DFT results

| formula | symmetry | method | average volume per atom [Å^3/atom] |
|---|---|---|---|
| Ta6WRh | I4/mmm | r2SCAN | 17.1 |